Simulation summary

Within r2SCAN+rVV10, interstitial O in 1T-HfS2 (P-3m1) is found to have a distance from the O atom to its nearest neighbour, S (charge 0) of 1.84 Å and a distance from the O atom to its nearest neighbour, Hf (charge -2) of 1.96 Å.
Within r2SCAN+rVV10, a surface Hf atom (bonded to 6 O, and to Cl of the adsorbate; 1.1 Å below the adsorbate-free surface's top heavy atom) beside reacted TiCl4 (split into Cl3Ti (on Hf and O) and Cl (on Hf)) on clean m-HfO₂(001) (adsorbate coverage of 0.95 per nm²) (remark: the surface is metastable, as it has a lower form; other products may be lower) is found to have a shortest bond length Hf-O of 2.02 Å, a longest bond length Hf-O of 2.32 Å and a bond length Hf-Cl (to the adsorbate) of 2.66 Å.
Within r2SCAN on HSE06 geometries, Si on Al's site next to a vacancy of Al in α-Al2O3 (R-3c) (charge +1, spin 3/2, about C3 symmetry, nucleus: Al with 6 O at 1.80 to 2.07 Å, 1.94 Å from the atom with the most spin, mean of 3 alike) (remark: the ground state is unsure) is found to have a quadrupole coupling eQVzz/h of ²⁷Al of 2.27 MHz and a net spin on the atom (in its Voronoi cell) of -0.006 electrons.
the nitrogen-on-oxygen substitutional defect in amorphous indium-gallium-zinc oxide (In:Ga:Zn molar ratio of 3:2:1) (O site coordinated by one Ga (1.87 Å), two Zn (2.04, 2.09 Å) and one In (2.10 Å) in the pristine host) was studied in HSE (remark: a learned potential made the glass; not checked against measurements, and a related check on crystals missed; a single hole may be bound too weakly; one site in one model), where its transition level below conduction band (0/-1) equals 1.18 eV and its transition level above valence band (0/-1) equals 1.35 eV.
the reactant complex of the gas-phase abstraction Ni(tmeda)Cl2 + H → Ni(CH3N(CH3)CH2CHN(CH3)CH3)Cl2 + H2 (doublet; tmeda: tetramethylethylenediamine) was studied in ωB97M-V//ωB97X-D3(BJ) (remark: not checked against measurements), where its enthalpy at 298 K relative to the separated reactants equals -101.6 kJ/mol.
the reaction cyclo[C(CHCH3)CCCHCH]* → cyclo[C(CHCH2)CCCHCH]* + H* on Si-terminated NiSi2(111) was studied in harmonic transition-state theory on r2SCAN+rVV10//rev-vdW-DF2 (remark: the same calculation in rev-vdW-DF2 missed its lab check on barriers), where its log10 of the forward rate constant in s⁻¹ (200 °C) equals 2.3, its log10 of the forward rate constant in s⁻¹ (300 °C) equals 4.3, its log10 of the forward rate constant in s⁻¹ (400 °C) equals 5.7 and its log10 of the backward rate constant in s⁻¹ (300 °C, per site at unit coverages) equals 5.1.
Within binary-encounter-Bethe (BEB) theory on Hartree-Fock orbitals with an ωB97M-V threshold, gaseous SnF3I (name: trifluoroiodotin) (remark: not checked against measurements) is found to have a total electron-impact ionization cross section at 12 eV of 0.285 Å², a total electron-impact ionization cross section at 15 eV of 1.26 Å², a total electron-impact ionization cross section at 20 eV of 3.05 Å², a total electron-impact ionization cross section at 30 eV of 6.18 Å², a total electron-impact ionization cross section at 50 eV of 8.89 Å² and a total electron-impact ionization cross section at 70 eV of 9.65 Å².
Hf in place of one Cu atom 1.0 Å below the Al-terminated θ-CuAl2(001) surface was studied in BEEF-vdW on rescaled rev-vdW-DF2 geometries (remark: the same calculation in rev-vdW-DF2 missed its lab check on pure metals; a whole plane shifted sideways, so it may depend on the slab's size; reference state: a host atom moved far off its site; reference state: metastable, as a structure with a displaced host atom lies lower), where its segregation energy (from the like site 3.5 Å deep, negative if this site is favored) equals -0.72 eV.